Computed values

Q: What does PET-OMat-S+D3(BJ) (machine-learned potential) give for KNbSe2 (P6_3/mmc)?
A: The mean κ_lat (T = 300 K) is 8.270 W m-1 K-1, the lattice thermal conductivity perpendicular to the c axis at 300 K is 9.856 W m-1 K-1, the κph ∥ c at 300 K is 5.098 W m-1 K-1 and the average lattice thermal conductivity of the isotopically pure crystal at 300 K is 8.531 W m-1 K-1.

Q: What does PET-MAD-S 1.6 (machine-learned potential) give for zincblende BAs?
A: The mean κ_lat (T = 300 K) is 1250 W m-1 K-1 and the average lattice thermal conductivity of the isotopically pure crystal at 300 K is 1433 W m-1 K-1.
As measured, it has a thermal conductivity of 1000 W/(m K) (zincblende, single crystal, grown by chemical vapor transport).

Q: What does PET-OMat-S (machine-learned potential) give for Ga5AlP6 (C222)?
A: The mean κ_lat (T = 300 K) is 47.17 W m-1 K-1 and the average lattice thermal conductivity of the isotopically pure crystal at 300 K is 48.75 W m-1 K-1.

Task: estimate the PET-OMAD-S (machine-learned potential) result for SrVNO2 (P4mm).
Answer: mean κ_lat (T = 300 K) 8.486 W m-1 K-1, lattice thermal conductivity perpendicular to the c axis at 300 K 9.789 W m-1 K-1, κph ∥ c at 300 K 5.878 W m-1 K-1 and average lattice thermal conductivity of the isotopically pure crystal at 300 K 8.506 W m-1 K-1

Q: What does r2SCAN give for hexagonal ZnS?
A: The mean κ_lat (T = 300 K) is 38.18 W m-1 K-1, the lattice thermal conductivity perpendicular to the c axis at 300 K is 38.02 W m-1 K-1, the κph ∥ c at 300 K is 38.48 W m-1 K-1 and the average lattice thermal conductivity of the isotopically pure crystal at 300 K is 42.28 W m-1 K-1.
When ZnS (phase not stated) is measured, the thermal conductivity is 27 W/(m K) (grade ZnS(m)) and the thermal conductivity is 27 W/(m K) (polycrystal, CVD, multispectral grade). When ZnS (wurtzite, P63mc) is measured, the thermal conductivity is 27 W/(m K) (in the basal plane).

Q: What does PET-MAD-S 1.6 (machine-learned potential) give for CuAlSTe (I2_12_12_1) (remark: doubtful)?
A: The mean κ_lat (T = 300 K) is 5.242 W m-1 K-1 and the average lattice thermal conductivity of the isotopically pure crystal at 300 K is 5.297 W m-1 K-1.

Q: What does r2SCAN give for ordered Hg0.5Zn0.5Te (P-4m2) (-1.5% (001) biaxial strain)?
A: The mean κ_lat (T = 300 K) is 1.819 W m-1 K-1, the lattice thermal conductivity perpendicular to the c axis at 300 K is 2.030 W m-1 K-1, the κph ∥ c at 300 K is 1.397 W m-1 K-1 and the average lattice thermal conductivity of the isotopically pure crystal at 300 K is 1.835 W m-1 K-1.

Q: What does PET-OMAD-S (machine-learned potential) give for Mg2HfO4 (C2/m)?
A: The mean κ_lat (T = 300 K) is 12.57 W m-1 K-1 and the average lattice thermal conductivity of the isotopically pure crystal at 300 K is 12.66 W m-1 K-1.